Simulation summary

Pd8Pt4Ba (C2/m, No. 12) / r2SCAN+D3(BJ)-ATM / DOS within ~0.4 eV of EF: 1.122 states/eV per atom
In2Pt5 (Cccm, No. 66), O_i (q = 0), 28 atoms/cell / DFT-r2SCAN / maximum host-atom displacement: 0.300 angstrom